First-principles data

| crystal | system | method | remark | result |
|---|---|---|---|---|
| the gas-phase protolysis BCl3 + PH3 → BCl2PH2 + HCl | - | CCSD(T)//ωB97X-D3(BJ) | - | 298 K reaction enthalpy 57.2 kJ/mol |
| gas-phase ligand-exchange reaction HfI₄ + BCl₃ → HfClI₃ + BCl₂I | - | ωB97M-V//ωB97X-D3(BJ) | not checked against measurements | 298 K reaction enthalpy 11.8 kJ/mol; ΔG_rxn (100 °C, 1 bar) 1.2 kJ/mol; ΔG_rxn (200 °C, 1 bar) -1.9 kJ/mol; ΔG_rxn (300 °C, 1 bar) -5.0 kJ/mol; ΔG_rxn (400 °C, 1 bar) -8.3 kJ/mol |
| addition reaction MoO₂(acac)2 + CH₃OH → MoO(CH₃O)(acac)2(OH) in the gas phase | acac: acetylacetonate | ωB97M-V//ωB97X-D3(BJ) (ωB97X-V for some structures) | not checked against measurements | 298 K reaction enthalpy 14.4 kJ/mol; ΔG_rxn (100 °C, 1 bar) 75.5 kJ/mol; ΔG_rxn (200 °C, 1 bar) 92.5 kJ/mol; ΔG_rxn (300 °C, 1 bar) 109.3 kJ/mol; ΔG_rxn (400 °C, 1 bar) 126.1 kJ/mol |
| the gas-phase protolysis RuCp2 + CH3CH2OH → Ru(CH3CH2O)Cp + CpH | - | ωB97M-V//ωB97X-D3(BJ) | this method missed its lab check on transition metals' reaction enthalpies | 298 K reaction enthalpy 252.8 kJ/mol; ΔG_rxn (100 °C, 1 bar) 236.2 kJ/mol; ΔG_rxn (200 °C, 1 bar) 232.5 kJ/mol; ΔG_rxn (300 °C, 1 bar) 229.0 kJ/mol; ΔG_rxn (400 °C, 1 bar) 225.6 kJ/mol |
| gas-phase reaction GeH₄ + HN(CH₃)₂ → GeH₃N(CH₃)₂ + H₂ | - | PBE0-D3(BJ)//ωB97X-D3(BJ) | - | 298 K reaction enthalpy 14.6 kJ/mol |
| the gas-phase protolysis ScCp3 + N2H4 → Sc(NH2NH)Cp2 + CpH | - | PBE0-D3(BJ)//ωB97X-D3(BJ) | the same calculation in ωB97M-V missed its lab check on transition metals' reaction enthalpies | 298 K reaction enthalpy -10.9 kJ/mol |
| gas-phase reaction SiH₂I₂ + CH₃C(O)OH → SiHI₂OC(CH₃)(O) + H₂ | - | ωB97M-V//ωB97X-D3(BJ) | - | 298 K reaction enthalpy -74.5 kJ/mol; ΔG_rxn (100 °C, 1 bar) -53.8 kJ/mol; ΔG_rxn (200 °C, 1 bar) -48.1 kJ/mol; ΔG_rxn (300 °C, 1 bar) -42.6 kJ/mol; ΔG_rxn (400 °C, 1 bar) -37.3 kJ/mol |
| gas-phase protolysis Ru(MeCp)2 + HCOOH → Ru(HCOO)(MeCp) + MeCpH | MeCpH: 1-methylcyclopentadiene | PBE0-D3(BJ)//ωB97X-D3(BJ) | the same calculation in ωB97M-V missed its lab check on transition metals' reaction enthalpies | 298 K reaction enthalpy 200.6 kJ/mol |
| gas-phase ligand exchange Ru(acac)3 + BH3 → RuH(acac)2 + BH2OC(CH3)(CHC(CH3)(O)) | acac: acetylacetonate | ωB97M-V//ωB97X-D3(BJ) | not checked against measurements | 298 K reaction enthalpy -70.4 kJ/mol; ΔG_rxn (100 °C, 1 bar) -86.7 kJ/mol; ΔG_rxn (200 °C, 1 bar) -91.7 kJ/mol; ΔG_rxn (300 °C, 1 bar) -96.7 kJ/mol; ΔG_rxn (400 °C, 1 bar) -101.7 kJ/mol |
| gas-phase oxygen transfer IrCp + N2O → IrOCp + N2 | - | PBE0-D3(BJ)//ωB97X-D3(BJ) | the same calculation in ωB97M-V missed its lab check on transition metals' reaction enthalpies; strong spin-orbit coupling is left out | 298 K reaction enthalpy -446.0 kJ/mol |
| the gas-phase protolysis WH2Br3 + H2 → WH3Br2 + HBr | - | ωB97M-V//ωB97X-D3(BJ) | this method missed its lab check on transition metals' reaction enthalpies; strong spin-orbit coupling is left out | 298 K reaction enthalpy 98.7 kJ/mol; ΔG_rxn (100 °C, 1 bar) 90.1 kJ/mol; ΔG_rxn (200 °C, 1 bar) 87.4 kJ/mol; ΔG_rxn (300 °C, 1 bar) 84.8 kJ/mol; ΔG_rxn (400 °C, 1 bar) 82.2 kJ/mol |
| insertion channel of the gas-phase SiH₂ + MoI₄ reaction leading to Mo(SiH₂I)I₃ | - | r2SCAN-D4//ωB97X-D3(BJ) | the same calculation in ωB97M-V missed its lab check on transition metals' reaction enthalpies; the bond is only partly broken in the product | 298 K reaction enthalpy -215.6 kJ/mol |